Simulation summary

r2SCAN+D4 run on FeGe(OH)₆ (P1, No. 1) finished: calculated band gap = 1.1 eV